Simulation summary

- B31 NiSi(100) surface, 5.2 Å slab: GGA-PBEsol average DOS within approximately ±0.2 eV of the Fermi level 0.728 states/eV per atom